Compound & Symmetry & System & Method & Remark & Result \\
\hline
CuAg$_{2}$PS$_{4}$ & I-4, no. 82 & V$_\text{Ag}$ defect, site 2c at 0 0.5 0.25, in the growth that favours it most & r²SCAN with HSE06 band edges & - & defect formation energy of the +1 charge state for E$_{F}$ at the valence band edge 0.99 eV; defect formation energy of the 0 charge state for E$_{F}$ at the valence band edge 0.60 eV; defect formation energy of the -1 charge state for E$_{F}$ at the valence band edge 0.73 eV \\
InSiTe$_{3}$ & P-31m, no. 162 & Sb$_\text{Te}$ defect & r²SCAN+rVV10 with HSE06 band edges & - & spectral width of the emission at T = 300 K (e⁻ capture, initial q = 0) 0.21 eV \\
AgBa$_{2}$Si$_{3}$ & Fddd, no. 70 & H$_\text{i}$ defect, in the growth that favours it most & r²SCAN with HSE06 band edges & - & defect formation energy E^f for a mid-gap Fermi level 0.62 eV \\
double perovskite NbTmBa$_{2}$O$_{6}$ & - & V$_\text{O}$ defect & r²SCAN with HSE06 band edges & further charges may be stable; 4f levels left out & transition level ε(2+/+) measured from the VBM 3.37 eV; transition level ε(2+/+) measured down from the CBM 1.13 eV; transition level ε(+/0) measured from the VBM 4.14 eV; transition level ε(+/0) measured down from the CBM 0.36 eV \\
U$_{3}$CdNa$_{4}$N$_{8}$ & R-3m, no. 166 & V$_\text{N}$ defect, site 18h at 0.15 0.85 0.1, in equilibrium with the phases into which the crystal would decompose & r²SCAN with HSE06 band edges & - & defect formation energy of the +3 charge state for E$_{F}$ at the valence band edge -0.97 eV; defect formation energy of the +2 charge state for E$_{F}$ at the valence band edge -0.59 eV; defect formation energy of the +1 charge state for E$_{F}$ at the valence band edge 0.44 eV; defect formation energy of the 0 charge state for E$_{F}$ at the valence band edge 1.72 eV \\
GaBiTeO$_{6}$ & P312, no. 149 & V$_\text{O}$ defect & r²SCAN with HSE06 band edges & further charges may be stable & transition level ε(2+/0) measured from the VBM 1.22 eV; transition level ε(2+/0) measured down from the CBM 2.37 eV \\
(0 1 0)-oriented Zn$_{3}$MgO$_{4}$ surface & Pmn2$_{1}$, no. 31 & Zn$_{2}$O$_{2}$-terminated, with MgZnO$_{2}$ beneath, from the bulk band edges & HSE06 hybrid DFT & - & ionization potential 7.24 eV \\
zinc-blende GaAs & F-43m & S on As's site next to Zn on Ga's site & HSE06 hybrid DFT & - & pairing energy (Fermi energy at the valence band edge, positive = bound) 0.58 eV; pairing energy (Fermi energy at mid-gap, positive = bound) 0.58 eV; pairing energy (Fermi energy at the conduction band edge, positive = bound) 0.58 eV; pairing energy (neutral defects, positive = bound) 1.93 eV \\
zircon-type ScAsO4 & I41/amd & Si on As's site, in the growth that favours it most & r²SCAN with HSE06 band edges & further charges may be stable & defect formation energy of the +1 charge state for E$_{F}$ at the valence band edge 2.17 eV; defect formation energy of the 0 charge state for E$_{F}$ at the valence band edge 1.89 eV; defect formation energy of the -1 charge state for E$_{F}$ at the valence band edge 3.31 eV \\
α-aluminum oxide & - & C$_\text{Al}$–Ca$_\text{Al}$ pair & HSE06 hybrid DFT & the host may rearrange around C_Al–Ca_Al(+2) & transition level ε(3+/2+) measured from the VBM 0.12 eV; transition level ε(3+/2+) measured down from the CBM 7.99 eV; transition level ε(2+/+) measured from the VBM 0.66 eV; transition level ε(2+/+) measured down from the CBM 7.45 eV \\
EuSi2 & I41/amd & (001) surface, ending in half a plane of Si over half a plane of Si and Eu & r2SCAN meta-GGA & - & site-projected magnetic moment of the outermost Eu atoms 6.79 Bohr magnetons \\
MoV$_{2}$Te$_{5}$Se & Cm, no. 8 & - & r²SCAN+rVV10 & - & theoretical monolayer bandgap E$_{g}$ 0.23 eV; theoretical monolayer bandgap with SOC 0.22 eV \\